Simulation summary

Ni(NH3)2C2O4 (C2/m); HSE06; calculated band gap: 4.13 eV